BaZnGa [P63/mmc], on the lattice of SrZnGa by AM05 => density of states within about 0.2 eV of the Fermi energy 0.983 states/eV per atom